bare TiN(100) surface, surface Ti atom (bonded to 5 N, and to C of the adsorbate; level with the adsorbate-free surface's top heavy atom) beside intact adsorbed MeCHO, 0.86 nm⁻² coverage by r²SCAN on r²SCAN+rVV10 geometries => Q_Bader of Ti (ground state) 1.89 e, Bader charge of Ti with the core hole (hole charge included) 1.51 e